Compound; Space group; System; Theory; Remark; Electron effective mass [m_e]
SnSiSSe3; P21/m; -; LDA; doubtful; 0.37
AsNO; I2₁2₁2₁; -; r2SCAN; -; 0.49
Au₂CdGeS₄; Pmn2₁; +0.8% biaxial strain in the (100) plane; PBEsol; -; 0.41
Al₄PAsSb₂; I4̄2m; -; TASK; -; 0.32
PbSn2Se2Te; P3m1; -; SCAN+rVV10; -; 0.41
InAlS₂Se; Cmc2₁; -; LMBJ; -; 0.43
ScCl₃ (scandium chloride); P2₁/c; at 8 GPa; TM; -; 2.16
CaTlInPbI₆; R3; -; PBEsol; -; 0.78